Computed values

α-cristobalite SiO2(101) with 4.9 single silanols per nm², reaction O-Si(SiCl3)Cl2* + H2O → O-SiCl2(OH)* + SiHCl3 (co-reactant's ligand exchange; following O-H* + Si2Cl6 → O-Si(SiCl3)Cl2* + HCl; the grafted Si is bonded to one O of the surface; SiCl3 = trichlorosilyl), 1.63 nm² cell | RPBE//r²SCAN+rVV10 (remark: r2SCAN+rVV10 missed its lab check on barriers; a higher saddle may lie on the way; other bonds change too) | E(TS) − E(adsorbed reactants) 2.00 eV | E$_{TS}$ relative to the separated reactants 1.59 eV | activation barrier for the reverse reaction, starting from the adsorbed products 2.49 eV